DFT results

| crystal | space group | system | method | remark | result |
|---|---|---|---|---|---|
| GaP (F-43m) at 6.25% Zn occupancy of the Ga site (1.5×10²¹ Zn atoms per cm³) | - | periodic array of neutral dopants, at the undoped r2SCAN lattice, no spin-orbit coupling | TASK on r2SCAN geometries | not checked against measurements | ΔE_VBM (doped minus undoped, host cores aligned) 0.153 eV; band-unfolding weight of the VBM state 97 %; Zn share of the VB edge 3.6 %; CBM energy of the doped crystal relative to the pristine CBM, after alignment at the host cores 0.119 eV; spectral weight retained by the conduction band edge 98 %; zinc character of the conduction band edge 1.9 % |
| amorphous In-Ga-Zn oxide (In:Ga:Zn = 1:1:4) | - | O atom (neighbours Ga at 1.86 Å (which has 3 O), Zn at 1.94 Å (4 O), In at 2.05 Å (6 O); 3.19 Å from the defect) at an O vacancy holding one H (charge -1; as H on metal; the missing O was bonded to 1 Ga and 2 Zn; nearest metals Zn at 1.4 Å, Ga at 1.8 Å, Zn at 2.0 Å, Zn at 3.4 Å and In at 3.6 Å) | HSE06 ΔSCF on r2SCAN geometries | not checked against measurements; a learned potential made the glass; it may ionize in a larger cell; metals trap two of the electrons, and in HSE06 such forms are almost never as stable as charge +1; without the cell's charged background, about 0.2 eV higher per unit of positive charge | ΔBE(O 1s) relative to the O mean in the defect-free film -0.87 eV |
| fluorinated ZnO(10-10) surface of wurtzite, 11.9 F per nm² | - | Cl atom (in Cl4Ta; bonded to Ta, and to Zn of the surface; one of 2 alike) of reacted TaCl5 (split into Cl4Ta (on F, O and Zn) and Cl (on Zn)), coverage 0.75 per nm² | r2SCAN ΔSCF on r2SCAN+rVV10 geometries | not checked against measurements; the surface is metastable, as it has a lower form; other products may be lower | core-level Cl 2p3/2 binding-energy shift relative to Cl bonded to Ta in gaseous TaCl5, a mean over 5 such atoms 0.09 eV; initial-state contribution to the Cl 2p3/2 XPS shift relative to Cl bonded to Ta in the isolated TaCl5 molecule, averaged over 5 such atoms 0.92 eV; ΔEFS(Cl 2p3/2) relative to the mean over 5 Cl atoms bonded to Ta in gaseous TaCl5 -0.83 eV |
| adsorbate-free Ge(100) with buckled Ge-Ge dimers in a p(2×2) arrangement | - | C atom (bonded to H, 2 C and Mg; C-C 1.37 to 1.45 Å, C-Mg 2.52 Å; one of 2 alike) of intact adsorbed MgCp2, coverage 0.78 per nm² | r2SCAN on r2SCAN+rVV10 geometries | partly dissociated, with a bond stretched by over 18% | initial-state Bader charge of C (no core hole) -0.16 e |
| C_S in free-standing monolayer 2H-MoS2 under 2% biaxial compressive strain | - | - | r2SCAN+rVV10 | such values missed their lab check | trap level Et − Ev (0/-) 1.20 eV; trap depth Ec − Et (0/-) 0.82 eV; Fermi-level position of the 0/-1 charge-state transition, with the vacuum level as zero -4.90 eV; trap level Et − Ev (-/2-) 2.58 eV; trap depth Ec − Et (-/2-) -0.55 eV; Fermi-level position of the -1/-2 charge-state transition, with the vacuum level as zero -3.52 eV |
| NO on Ru(0001) precovered with C8H12 (1,5-cyclooctadiene) at 1.3 per nm² | - | 1.59 nm² cell, cod: 1,5-cyclooctadiene | RPBE//rev-vdW-DF2 | the same calculation in rev-vdW-DF2 missed its lab check on clean surfaces | Ead (negative = bound) -2.29 eV |
| tetragonal Ti2N (dititanium nitride) | P42/mnm | Fe dissolved, rich limits set by the pure elements or spontaneous vacancies, ignoring other compounds | r²SCAN | this method missed its lab check | Ti-rich equilibrium activation enthalpy of diffusion via V_Ti, with its most stable site as the zero of energy 5.87 eV; Q (V_Ti mechanism, equilibrium, N-rich, from the most stable site) 3.66 eV |
| adsorbate-free Ta (110) facet | - | surface Ta atom (bonded to 10 Ta, and to Ga of the adsorbate; level with the adsorbate-free surface's top heavy atom; one of 2 alike) beside reacted GaMe3 (split into CH3Ga (on Ta) and 2 × CH3 (on Ta)), coverage 0.81 per nm² | r2SCAN on r2SCAN+rVV10 geometries | other products may be lower | initial-state Bader charge of Ta (no core hole) -0.06 e; Ta Bader charge (core-hole state, incl. hole charge) -0.80 e; range (max − min) of Ta 4f7/2 shifts over like atoms in the initial-state approximation 0.22 eV |
| monoclinic hafnium oxide | P21/c | Pb incorporated on the Hf sublattice (Pb_Hf), charge -1, spin 1/2, about C1 symmetry, nucleus: O with 2 Hf at 2.02 to 2.04 Å and 1 Pb at 2.29 Å, 2.29 Å from the atom with the most spin | r2SCAN on HSE06 geometries | this charge is never the stable one | e²qQ/h for ¹⁷O 1.05 MHz; ∫(ρ↑ − ρ↓) dV over the atom's Voronoi cell 0.063 electrons |
| initially unpassivated iridium (100) surface with bromine adsorbed to an areal density of 10.2 atoms/nm² | - | removal of one surface atom as IrBr(g), 1.18 nm² cell | RPBE//r2SCAN+rVV10 | not checked against measurements; an upper bound | energy of removal at the most favourable site found, using surface ligands where any are needed 4.76 eV |
| cubic HfN (hafnium nitride) | Fm-3m | La dissolved, rich limits set by the pure elements or spontaneous vacancies, ignoring other compounds | RPBE on r2SCAN geometries | the same calculation in r2SCAN missed its lab check | Hf-rich equilibrium activation enthalpy of diffusion via V_Hf, with its most stable site as the zero of energy 4.89 eV; Q (V_Hf mechanism, equilibrium, N-rich, from the most stable site) 4.12 eV |
| RuSi | Pm-3m | Sb migration by the vacancy mechanism, starting from Sb on Ru's site and a vacancy of Ru, whose lowest pair has Sb moved to Si's site | optB86b-vdW on r2SCAN geometries | the same calculation in r2SCAN missed its lab check; may not be converged with the cell's size; an upper bound | Ea for diffusion at constant cv 2.39 eV |